Simulation summary

- SbCH3Cl2 (P21/m): r²SCAN+rVV10 D_calc 2.77 g/cm^3, energy relative to the most stable decomposition products 64 meV/atom, E_coh 3.37 eV/atom
- B8Se12S3I6 (P63/m): r²SCAN+rVV10 D_calc 3.76 g/cm^3, energy relative to the most stable decomposition products 36 meV/atom, E_coh 3.63 eV/atom
- Mn2Na3O5 (C2/m): r²SCAN+U D_calc 4.10 g/cm^3, energy relative to the most stable decomposition products 25 meV/atom
- La2O2Br (P4/nmm): r²SCAN+rVV10 D_calc 5.56 g/cm^3, energy relative to the most stable decomposition products 23 meV/atom, E_coh 6.36 eV/atom, density of states at the Fermi level 0.23 per eV per atom
- NaCrCl3 (Pnma): r²SCAN+rVV10 D_calc 2.86 g/cm^3, energy relative to the most stable decomposition products 13 meV/atom, E_coh 3.48 eV/atom
- AcI3 (P63/m): r2SCAN D_calc 5.84 g/cm^3, energy relative to the most stable decomposition products -304 meV/atom, E_coh 3.67 eV/atom
- Sn2LiP2 (R-3m): r2SCAN D_calc 4.56 g/cm^3, energy relative to the most stable decomposition products 15 meV/atom, E_coh 3.24 eV/atom, density of states at the Fermi level 0.21 per eV per atom
- C12N8S2 (C2/m): r²SCAN+D4 D_calc 1.71 g/cm^3, energy relative to the most stable decomposition products 448 meV/atom
- TlPd3Na2 (P6/mmm): r2SCAN D_calc 7.26 g/cm^3, energy relative to the most stable decomposition products -5 meV/atom, density of states at the Fermi level 0.30 per eV per atom
- InSb (P63/mmc): r2SCAN D_calc 6.89 g/cm^3, E_coh 2.49 eV/atom, density of states at the Fermi level 0.48 per eV per atom; vs experiment: InSb (F-43m): density = 5.775 g/cm³ (298 K); InSb (zincblende, F-43m): cohesive energy = 128 kcal/mol
- Ti2Th3SiO12 (C2/c): r2SCAN D_calc 7.31 g/cm^3, E_coh 7.34 eV/atom
- HfMnRbF7 (Cm): r²SCAN+U D_calc 5.04 g/cm^3
- Cs2VF6 (P63mc): r²SCAN+rVV10 D_calc 4.33 g/cm^3, energy relative to the most stable decomposition products 5 meV/atom, E_coh 4.60 eV/atom
- HfAs2O6F2 (P-3): r2SCAN D_calc 4.42 g/cm^3, energy relative to the most stable decomposition products 28 meV/atom, E_coh 5.04 eV/atom
- NaBaAs (P-62m): r²SCAN+rVV10 D_calc 4.37 g/cm^3, energy relative to the most stable decomposition products -77 meV/atom, E_coh 3.22 eV/atom
- ThCu4O8 (I4/mmm): r2SCAN D_calc 5.12 g/cm^3, E_coh 4.64 eV/atom
- PtLuC2 (Amm2): r2SCAN D_calc 12.35 g/cm^3, energy relative to the most stable decomposition products 424 meV/atom, E_coh 6.58 eV/atom, density of states at the Fermi level 0.19 per eV per atom
- MoCr3GaSe8 (Cm): PBE D_calc 5.98 g/cm^3, energy relative to the most stable decomposition products 55 meV/atom, E_coh 3.78 eV/atom
- Co2LaNaO6 (P21): r2SCAN D_calc 5.84 g/cm^3, energy relative to the most stable decomposition products 128 meV/atom, E_coh 4.98 eV/atom, density of states at the Fermi level 0.15 per eV per atom
- U5N4F (P-1): r2SCAN D_calc 14.05 g/cm^3, energy relative to the most stable decomposition products 153 meV/atom, E_coh 6.33 eV/atom, density of states at the Fermi level 0.69 per eV per atom
- Be3Cu (P63/mmc): PBE D_calc 4.22 g/cm^3, energy relative to the most stable decomposition products 57 meV/atom, E_coh 3.73 eV/atom, density of states at the Fermi level 0.22 per eV per atom
- Be2Fe3Ge (P6/mmm): r2SCAN D_calc 5.62 g/cm^3, E_coh 4.02 eV/atom, density of states at the Fermi level 0.407 per eV per atom
- Ti3Sn (Cmcm): r2SCAN D_calc 6.12 g/cm^3, density of states at the Fermi level 0.84 per eV per atom; vs experiment: Ti3Sn (P63/mmc): density = 6 g/cm³
- FeRbCl4 (I41/a): r²SCAN+U D_calc 2.50 g/cm^3